Calculated properties

According to DFT-LDA, Hf5NbN6 in C2/m (remark: doubtful: it includes the strain energy of another functional's geometry) has a ΔEf of -2.08 eV/atom.

At the SevenNet-0 (machine-learned potential) level, Ti2BiAlO6 in R3 shows a ΔEf of -2.42 eV/atom.

According to PET-MAD-S 1.6 (machine-learned potential), cubic KRbWCl6 in No. 216 has a ΔEf of -1.58 eV/atom.

At the DFT (PBEsol) level, Ga2AlInO6 in R3 shows a ΔEf of -2.15 eV/atom.

According to DFT (PBEsol), SiGeO4 in C2221 has a ΔEf of -2.18 eV/atom.

At the vdW-DF-cx level, tetragonal Cu4SiGeO8 in No. 119 shows a ΔEf of -1.18 eV/atom.

At the r2SCAN+D3(BJ) level, CdZn3O4 in Amm2 shows a ΔEf of -1.46 eV/atom.

At the DFT (PBEsol) level, orthorhombic Al2Cl3F3 in No. 69 shows a ΔEf of -2.36 eV/atom.

According to WC, rhombohedral Ti2CN in No. 166 (remark: doubtful: it includes the strain energy of another functional's geometry) has a ΔEf of -1.61 eV/atom.

At the PET-MAD-S 1.6 (machine-learned potential) level, rhombohedral InAl4P2As3 in No. 160 shows a ΔEf of -0.58 eV/atom.

According to MACE-MPA-0 (machine-learned potential), trigonal Zn3STe2 in No. 156 has a ΔEf of -0.54 eV/atom.

At the DFT (PBEsol) level, Si4Ge3C in P-43m shows a ΔEf of 0.25 eV/atom.

According to MACE-MPA-0 (machine-learned potential), orthorhombic Ti4TaMo2Al9 in No. 47 has a ΔEf of -0.34 eV/atom.

At the MACE-MPA-0 (machine-learned potential) level, cubic Zr4Ni2N in No. 227 shows a ΔEf of -0.79 eV/atom.

At the r2SCAN meta-GGA level, L10 PdZn in P4/mmm (remark: doubtful: it includes the strain energy of another functional's geometry) shows a ΔEf of -0.59 eV/atom.

According to RPBE, monoclinic WMoN in No. 10 (remark: doubtful: it includes the strain energy of another functional's geometry) has a ΔEf of -0.07 eV/atom.

According to WC, orthorhombic Mg3TeSe2 in No. 36 (remark: doubtful: it includes the strain energy of another functional's geometry) has a ΔEf of -1.09 eV/atom.

At the DFT (PBE) level, TiW in Cmmm shows a ΔEf of -0.01 eV/atom.

At the DFT (PBE) level, tetragonal HfZrGe2O8 in No. 82 shows a ΔEf of -2.53 eV/atom.

According to r2SCAN meta-GGA, monoclinic Hf5N5S2 in No. 12 has a ΔEf of -1.87 eV/atom.

At the LAK level, orthorhombic CaMgF4 in No. 65 (remark: doubtful: it includes the strain energy of another functional's geometry) shows a ΔEf of -4.06 eV/atom.

At the r2SCAN+rVV10 level, monoclinic Bi2ScSbS3Te3 in No. 8 (remark: doubtful: it includes the strain energy of another functional's geometry) shows a ΔEf of -0.66 eV/atom.

According to PET-OMat-S (machine-learned potential), Na4Fe3ZnAs4 in Pmm2 has a ΔEf of -0.26 eV/atom.

According to DFT (PBEsol), an isolated sheet of Sn4S4Te3Se has a ΔEf of -0.22 eV/atom.